Simulation summary

Within optB88-vdW, tetragonal Ca4GeTe4Se in I4 (remark: doubtful: it includes the strain energy of another functional's geometry) is found to have an E_mix (ref. Ca4GeSe5 and Ca4GeTe5, both I4) of 16.18 meV per atom.